Simulation summary

crystal & case & method & remark & size of the vacuum-level shift from one face to the other [eV] \\
\hline
slab model of the monoclinic Hf0.5Zr0.5O2 (-111) surface (P21/c, free-standing, 8 cation layers) & alternating Hf and Zr planes, 4 O per surface per 44 Å² cell replaced by 2 F each & r2SCAN+rVV10 & not checked against measurements & 0.01 \\